Crystal  Space group  Method  V/N [Å³/atom]
EuCa3Zn2  P4mm  r²SCAN  30.7